Calculated properties

At the optB86b-vdW level, HfNb3N2 (P4mm, no. 99) shows a DOS within ~0.2 eV of EF of 0.665 states/eV per atom.

At the optB88-vdW level, PbO2 (I41/amd) shows a DOS within ~0.2 eV of EF of 0.451 states/eV per atom.

According to MS0, TiMnTe4 (C2/m) has a DOS within ~0.2 eV of EF of 0.384 states/eV per atom, a near-EF spin polarization of 57.95 % and a maximum local spin moment of 3.582 μB.

At the LDA level, NiSi (nickel monosilicide) (Pmmn, no. 59) (+1.2% shear strain between [100] and [001]) shows a DOS within ~0.2 eV of EF of 0.279 states/eV per atom and a mean Fermi speed of 5.896 10⁵ m/s.

At the AM05 level, BaNi3 (R-3m, no. 166) shows a DOS within ~0.2 eV of EF of 1.030 states/eV per atom and a mean Fermi speed of 2.515 10⁵ m/s.

According to WC, PdNi2Si2 (I4/mmm, no. 139) (at 4 GPa) has a DOS within ~0.2 eV of EF of 0.597 states/eV per atom.

At the HSE06 level, TiFeNiAl (F-43m, no. 216) (remark: doubtful) shows a DOS within ~0.2 eV of EF of 0.199 states/eV per atom, a near-EF spin polarization of 99.60 % and a maximum local spin moment of 1.505 μB.

According to LDA, TaMoCr2C2 (Pm, no. 6) has a DOS within ~0.2 eV of EF of 0.741 states/eV per atom.

At the v2-sregTM level, Fe2Li6CuAg (Cm, no. 8) shows a DOS within ~0.2 eV of EF of 0.469 states/eV per atom, a near-EF spin polarization of -31.47 % and a maximum local spin moment of 2.650 μB.

At the PBEsol level, Bi3Sb2Se2 (C2/m, no. 12) (on the lattice of Bi3Sb2Te2) shows a DOS within ~0.2 eV of EF of 0.351 states/eV per atom.

At the HISS level, NbMoSi2C4 (P3m1, no. 156) shows a DOS within ~0.2 eV of EF of 0.301 states/eV per atom.

According to TM, Co4NiAg3 (R-3m, no. 166) (on the lattice of Co4NiCu3) has a DOS within ~0.2 eV of EF of 0.759 states/eV per atom, a near-EF spin polarization of -68.41 % and a maximum local spin moment of 1.661 μB.

According to PBEsol, γ′-tetracobalt nitride has a DOS within ~0.2 eV of EF of 1.348 states/eV per atom, a near-EF spin polarization of -78.79 %, a shear modulus (VRH average) of 111.5 GPa, a VRH Young's modulus of 291.6 GPa, a C11 of 462.0 GPa and a C12 of 148.4 GPa.

According to v2-sregTM, ScHfGa (P4/nmm, no. 129) has a DOS within ~0.2 eV of EF of 0.800 states/eV per atom.

According to WC, Cr3Sn (Pm-3n, no. 223) has a DOS within ~0.2 eV of EF of 0.931 states/eV per atom.

According to PBEsol, GeSi4C (Imm2, no. 44) (+0.8% uniaxial strain along [010]) has a DOS within ~0.2 eV of EF of 0.044 states/eV per atom, an energy difference ΔE with respect to the unstrained lattice of 0.626 meV per atom and a uniaxial stress σ (positive in tension) of 1.575 GPa.

According to HSE06, Ru4CoAu4 (I4/mmm, no. 139) (-2.4% biaxial strain in the (100) plane) has a DOS within ~0.2 eV of EF of 0.488 states/eV per atom, a near-EF spin polarization of 5.13 % and a maximum local spin moment of 2.522 μB.

According to PBEsol, MnCu3Zn4 (P4/mmm, no. 123) (+0.75% biaxial strain in the (100) plane) has a DOS within ~0.2 eV of EF of 0.348 states/eV per atom, a near-EF spin polarization of -18.69 %, a maximum local spin moment of 2.687 μB, an energy difference ΔE with respect to the unstrained lattice of 0.717 meV per atom and an avg. in-plane stress (+ = tension) of 1.433 GPa.

At the OFR2 level, Ba3LaAg4 (P4/mmm, no. 123) shows a DOS within ~0.2 eV of EF of 0.970 states/eV per atom.

At the r²SCAN level, LuPt2Al2 (P4/nmm, no. 129) (-2% uniaxial strain along [110]) shows a DOS within ~0.2 eV of EF of 0.429 states/eV per atom, an energy difference ΔE with respect to the unstrained lattice of 3.804 meV per atom and a uniaxial stress σ (positive in tension) of -3.476 GPa.

At the PBEsol level, Hf2NiAl3 (R-3m, no. 166) shows a DOS within ~0.2 eV of EF of 0.873 states/eV per atom, a shear modulus (VRH average) of 92.12 GPa, a VRH Young's modulus of 226.5 GPa, a C11 of 262.2 GPa, a C12 of 68.65 GPa and a C13 of 80.77 GPa.

According to LDA, Y3Tl (Pm-3m, no. 221) (+0.75% biaxial strain in the (111) plane) has a DOS within ~0.2 eV of EF of 1.501 states/eV per atom, a mean Fermi speed of 2.267 10⁵ m/s, an energy difference ΔE with respect to the unstrained lattice of 1.029 meV per atom and an avg. in-plane stress (+ = tension) of 0.777 GPa.

According to HSE06, Ca4Zn2N2BiSb (P4/mmm) (+1.5% shear strain between [001] and [110]) has a DOS within ~0.2 eV of EF of 0.066 states/eV per atom.

At the r²SCAN level, Ni3Cu5 (P4mm, no. 99) (-1% uniaxial strain along [110]) shows a DOS within ~0.2 eV of EF of 0.813 states/eV per atom, an energy difference ΔE with respect to the unstrained lattice of 0.933 meV per atom and a uniaxial stress σ (positive in tension) of -2.119 GPa.